With RPBE at r²SCAN's lattice, we obtain for Al on Sc's site next to interstitial H in cubic Sc2O3 [Ia-3] (charge +1, C1 symmetry) a H-O bond distance at the defect site of 1.000 Å, a H···A distance (A = nearest acceptor faced by the defect H, here O) of 1.716 Å and a mean Al–O distance (defect Al to 2 O neighbours) of 1.922 Å.

With PBEsol at r²SCAN's lattice, we obtain for a complex of a missing Cu atom and a H interstitial defect in Cu2O [Pn-3m, No. 224] (trigonal C_3v center, charge q = 0) (remark: may depend on the cell's size and k-points) a H-O bond distance at the defect site of 1.068 Å and a H···A distance (A = nearest acceptor faced by the defect H, here O) of 1.497 Å.

Calculations on N on O's site next to interstitial H in rutile GeO2 [P42/mnm] (charge +1, Cs symmetry) with RPBE at r²SCAN's lattice yield a H-O bond distance at the defect site of 0.999 Å, a H···A distance (A = nearest acceptor faced by the defect H, here O) of 1.842 Å and a mean N–Ge distance (defect N to 3 Ge neighbours) of 1.904 Å.